Calculated properties

formula  symmetry  functional  result
Ba4La3SrTe8  R-3m  r²SCAN+rVV10  ΔE_f -1.98 eV/atom
Ta9Te8  P1  r²SCAN  d_NN(Ta–Ta) 2.64 Å; nearest-neighbour bond length d(Ta–Te) 2.77 Å
S6V2W  C2/m  r²SCAN+rVV10  mean atoms-in-molecules (AIM) basin volume for V 8.5 Å^3; mean atoms-in-molecules (AIM) basin volume for W 12.7 Å^3; mean atoms-in-molecules (AIM) basin volume for S 22.0 Å^3
Rb3Fe2S4  Pnma  r²SCAN+rVV10  ⟨q_Bader⟩(Rb) 0.81 e; ⟨q_Bader⟩(Fe) 1.09 e; ⟨q_Bader⟩(S) -1.15 e